Crystal	Case	Method	Remark	Result
a-In–Ga–Zn–O with cation ratio In:Ga:Zn = 1:3:6	O atom (neighbours Ga at 1.81 Å (which has 4 O), Zn at 1.92 Å (5 O), Zn at 1.94 Å (4 O)), defect-free, melt-quenched sample 6, broadened by 1 eV, energy scale aligned to the experimental peak of ZnO	r²SCAN with a full core hole	not checked against measurements; a learned potential made the glass	O K-edge absorption cross section at the 1st of 3 peaks 1.09 Mb; cross section at the 2nd of 3 maxima in the O K-edge NEXAFS 1.08 Mb; peak absorption cross section σ_peak at the oxygen K edge (3rd peak out of 3) 0.46 Mb
a-In–Ga–Zn–O with cation ratio In:Ga:Zn = 3:1:1	O atom (neighbours Zn at 1.97 Å (which has 4 O), In at 2.10 Å (5 O), In at 2.20 Å (6 O)), defect-free, melt-quenched sample 5, broadened by 1 eV, energy scale aligned to the experimental peak of ZnO	LAK with a full core hole on r²SCAN geometries	not checked against measurements; a learned potential made the glass	O K-edge absorption cross section at the 1st of 2 peaks 1.02 Mb; cross section at the 2nd of 2 maxima in the O K-edge NEXAFS 0.71 Mb